CuFeSb (space group P4/nmm); GGA-PBE; formation energy per atom: 0.04 eV per atom
ThCo2Ge2 (space group I4/mmm); r²SCAN; formation energy per atom: -0.57 eV per atom
Mg3N2 (space group P-3m1); r²SCAN; formation energy per atom: -0.79 eV per atom [measured: Mg3N2 (Ia-3): formation enthalpy = -461.2 kJ/mol (298 K)]
Co2O3 (space group C2/m); r²SCAN; formation energy per atom: -1.23 eV per atom
Pb3(CO3)2F2 (space group C2); r2SCAN+rVV10; formation energy per atom: -1.75 eV per atom
Ga2BO3F3 (space group R32); r²SCAN; formation energy per atom: -2.59 eV per atom
CsPbBr3 (space group P63mc); HSEsol; formation energy per atom: -1.37 eV per atom
VSbOF5 (space group I4mm); r2SCAN+U; formation energy per atom: -2.59 eV per atom
Hf5B2O13 (space group C2); GGA-PBE; formation energy per atom: -3.10 eV per atom
VCsI3 (space group P6_3/mmc); r²SCAN; formation energy per atom: -1.27 eV per atom
RhFeF6 (space group R-3); r²SCAN; formation energy per atom: -2.20 eV per atom
SrSb2 (space group P2_1/m); r2SCAN+rVV10; formation energy per atom: -0.82 eV per atom